Simulation summary

At the HSE06@PBE level, InAlO3 (indium aluminum oxide) in P6_3/mmc (3 GPa) shows a computed electronic band gap of 4.11 eV.